Computed values

SiOₓ glass (x = 1.75, simulated as Si40O70), reaction Si-O + HBr → Si-Br + H-O of one molecule with one Si-O bond, scissile bond of 1.64 Å chosen to give a low-energy product, attacked Si center 4-fold coordinated by O, departing O 2-fold by Si with a bond angle of 128°; r2SCAN+rVV10 (remark: this method missed its lab check on reaction energies; the glass is a bond-switching model); Gibbs energy of reaction ΔrG (25 °C, all partial pressures 1 bar) 0.14 eV; Gibbs energy of reaction ΔrG (400 °C, all partial pressures 1 bar) 0.71 eV; Gibbs energy of reaction ΔrG (900 °C, all partial pressures 1 bar) 1.43 eV
SiOₓ glass (x = 1.5, simulated as Si44O66), reaction Si-O + NH3 → Si-NH2 + H-O of one molecule with one Si-O bond, one selected typical bond of 1.62 Å, first shell of 3 O and 1 Si around the attacked Si and 2 Si around the departing O, whose bond angle is 150°; r2SCAN+rVV10 (remark: this method missed its lab check on reaction energies; the glass is a bond-switching model; other bonds change too); Gibbs energy of reaction ΔrG (25 °C, all partial pressures 1 bar) 1.74 eV; Gibbs energy of reaction ΔrG (400 °C, all partial pressures 1 bar) 2.39 eV; Gibbs energy of reaction ΔrG (900 °C, all partial pressures 1 bar) 3.20 eV
a-Ta3N5, reaction Ta-N + H2S → Ta-SH + H-N of one molecule with one Ta-N bond, single 2.06 Å bond picked for low TS energy, attacked Ta 6-fold coordinated by N, leaving N 3-fold coordinated by Ta with its other bonds at 100° and 144° to this one; r2SCAN+rVV10 (remark: this method missed its lab check on reaction energies; a learned potential made the glass; other bonds change too; the search is unsure in glasses with a metal; the molecule falls apart with no barrier; includes a lasting rearrangement of the glass; the search may have missed a lower form); Gibbs energy of reaction ΔrG (25 °C, all partial pressures 1 bar) 1.20 eV; Gibbs energy of reaction ΔrG (400 °C, all partial pressures 1 bar) 1.87 eV; Gibbs energy of reaction ΔrG (900 °C, all partial pressures 1 bar) 2.71 eV
a-GeSe, reaction Ge-Ge + CH3OH → Ge-OCH3 + H-Ge of one molecule with one Ge-Ge bond, one typical site, d(Ge–Ge) = 2.47 Å, attacked Ge bound to 2 Se + 2 Ge, leaving Ge to 2 Se + 2 Ge, ∠(attacked–leaving–neighbor) = 91°, 102°, 151°; r2SCAN+rVV10 (remark: this method missed its lab check on reaction energies; a learned potential made the glass; other bonds change too); Gibbs energy of reaction ΔrG (25 °C, all partial pressures 1 bar) 2.07 eV; Gibbs energy of reaction ΔrG (400 °C, all partial pressures 1 bar) 2.73 eV; Gibbs energy of reaction ΔrG (900 °C, all partial pressures 1 bar) 3.54 eV
hydrogenated amorphous silicon carbonitride (SiCN:H) with 21% H (modelled as Si46N32C26H28), reaction Si-C + H2 → Si-H + H-C of one molecule with one Si-C bond, at one 2.03 Å bond picked for a low transition state, with the attacked Si bonded to 2 N and 2 C, and the leaving C to 4 Si at angles of 112°, 121° and 131° to the bond; r2SCAN+rVV10 (remark: this method missed its lab check on reaction energies; the glass is a bond-switching model; this glass's gap and easiest reactions may be those of defects); Gibbs energy of reaction ΔrG (25 °C, all partial pressures 1 bar) 0.21 eV; Gibbs energy of reaction ΔrG (400 °C, all partial pressures 1 bar) 0.74 eV; Gibbs energy of reaction ΔrG (900 °C, all partial pressures 1 bar) 1.46 eV
OSG network (SiCOH) of composition Si30C10O55H30 with a third as many CH3 groups as silicon atoms, reaction Si-CH3 + HBr → Si-Br + CH4 of one molecule with one Si-CH3 bond, attack at the Si of one SiO3C1 unit, 1.83 Å bond picked for low saddle-point energy, leaving C attached to 3 H and 1 Si at 110°, 110° and 112° to this bond; r2SCAN+rVV10 (remark: this method missed its lab check on reaction energies; the glass is a bond-switching model); reaction free energy ΔG (T = 25 °C, p = 1 bar for each gas, byproduct desorbed into the gas) -0.80 eV; reaction free energy ΔG (T = 400 °C, p = 1 bar for each gas, byproduct desorbed into the gas) -0.75 eV; reaction free energy ΔG (T = 900 °C, p = 1 bar for each gas, byproduct desorbed into the gas) -0.65 eV
amorphous SiO2 of ordinary density, built by bond switching, reaction Si-O + HCl → Si-Cl + H-O of one molecule with one Si-O bond, at one 1.64 Å bond picked for a low transition state, with the attacked Si bonded to 4 O, and the leaving O to 2 Si at an angle of 113° to the bond; r2SCAN+rVV10 (remark: this method missed its lab check on reaction energies; the glass is a bond-switching model); Gibbs energy of reaction ΔrG (25 °C, all partial pressures 1 bar) 0.91 eV; Gibbs energy of reaction ΔrG (400 °C, all partial pressures 1 bar) 1.47 eV; Gibbs energy of reaction ΔrG (900 °C, all partial pressures 1 bar) 2.17 eV
a-LaAlO3, reaction Al-O + H2 → Al-H + H-O of one molecule with one Al-O bond, local environment of one typical 1.81 Å bond: 5 O around the attacked Al, 2 Al and 1 La around the leaving O, whose remaining bonds make 114° and 125° with that bond; r2SCAN+rVV10 (remark: this method missed its lab check on reaction energies; a learned potential made the glass; other bonds change too; the search is unsure in glasses with a metal; the attacked bond doesn't fully break); Gibbs energy of reaction ΔrG (25 °C, all partial pressures 1 bar) 2.15 eV; Gibbs energy of reaction ΔrG (400 °C, all partial pressures 1 bar) 2.67 eV; Gibbs energy of reaction ΔrG (900 °C, all partial pressures 1 bar) 3.38 eV